Computed values

| Compound | Case | Method | Remark | log10 k_des (s⁻¹) at 200 °C | log10 k_des (s⁻¹) at 300 °C | log10 k_des (s⁻¹) at 400 °C |
|---|---|---|---|---|---|---|
| adsorbed RuO3 on Ru(0001) | - | detailed balance with unit sticking on optB88-vdW//rev-vdW-DF2 | the same calculation in rev-vdW-DF2 missed its lab check on binding energies | -32.8 | -23.9 | -17.7 |
| Al(N(CH3)2)Br2 adsorbed on Al-terminated Al3Ti(110) | - | detailed balance with unit sticking on RPBE//rev-vdW-DF2 | the same calculation in rev-vdW-DF2 missed its lab check on binding energies | 5.1 | 7.4 | 8.9 |
| adsorbed cyclo[CH2CH2CH2CHCH] on the Si-terminated NiSi2(111) surface | - | detailed balance with unit sticking on optB88-vdW//rev-vdW-DF2 | the same calculation in rev-vdW-DF2 missed its lab check on binding energies | 5.5 | 7.7 | 9.2 |
| HCN adsorbed on Al/Sc-terminated Al3Sc(111) | - | detailed balance with unit sticking on rev-vdW-DF2 | this method missed its lab check on binding energies | -1.3 | 1.8 | 4.1 |
| adsorbed MoF6 on Mo(110) | - | detailed balance with unit sticking on rev-vdW-DF2 | this method missed its lab check on binding energies; an adsorbed state has a lower form, perhaps behind a barrier | -11.7 | -7.1 | -3.8 |
| SiH3N(C(CH3)(NCH3))(CH3) adsorbed on Ru/Si-terminated CsCl-type RuSi(110) | - | detailed balance with unit sticking on optB88-vdW//rev-vdW-DF2 | the same calculation in rev-vdW-DF2 missed its lab check on binding energies; some starts fell apart, so it may be short-lived | -3.4 | 0.6 | 3.4 |
| MoO2 adsorbate on Mo3Si(110), Si-terminated | - | detailed balance with unit sticking on r²SCAN+rVV10//rev-vdW-DF2 | the same calculation in rev-vdW-DF2 missed its lab check on binding energies | -43.8 | -32.9 | -25.3 |
| adsorbed HCl on Co(0001) | - | detailed balance with unit sticking on r²SCAN+rVV10//rev-vdW-DF2 | the same calculation in rev-vdW-DF2 missed its lab check on binding energies | 10.9 | 11.3 | 11.5 |
| adsorbed Al(N(CH3)2)F2 on the Al-terminated (110) facet of Al3Ta | - | detailed balance with unit sticking on rev-vdW-DF2 | this method missed its lab check on binding energies | -10.2 | -5.2 | -1.8 |
| Br adatom on the Al-terminated (110) surface of γ-TiAl | - | detailed balance with unit sticking on rev-vdW-DF2 | this method missed its lab check on binding energies | -19.0 | -13.2 | -9.2 |
| RhAl(110) slab with Al/Rh termination carrying adsorbed Al(acac)(CH3)2 | acac: acetylacetonate | detailed balance with unit sticking on r²SCAN+rVV10//rev-vdW-DF2 | the same calculation in rev-vdW-DF2 missed its lab check on binding energies | 1.6 | 5.1 | 7.4 |
| adsorbed SiCl(CH3)3 on Ni(111) | - | detailed balance with unit sticking on rev-vdW-DF2 | this method missed its lab check on binding energies | 10.3 | 11.2 | 11.8 |
| O2 adsorbed on Si-terminated C54-TiSi2(111) | - | detailed balance with unit sticking on optB88-vdW//rev-vdW-DF2 | the same calculation in rev-vdW-DF2 missed its lab check on binding energies; some starts fell apart, so it may be short-lived | -10.3 | -5.7 | -2.5 |
| BCl3 adsorbed on Rh(111) | - | detailed balance with unit sticking on optB88-vdW//rev-vdW-DF2 | the same calculation in rev-vdW-DF2 missed its lab check on binding energies | 1.9 | 4.4 | 6.1 |
| SiH4 adsorbed on tetragonal MoSi2(110) with mixed Mo/Si termination | - | detailed balance with unit sticking on r²SCAN+rVV10//rev-vdW-DF2 | the same calculation in rev-vdW-DF2 missed its lab check on binding energies | 0.6 | 3.2 | 5.0 |
| tmeda adsorbed on Al/Co-terminated CoAl(110) | tmeda: tetramethylethylenediamine | detailed balance with unit sticking on optB88-vdW//rev-vdW-DF2 | the same calculation in rev-vdW-DF2 missed its lab check on binding energies | 3.8 | 6.4 | 8.1 |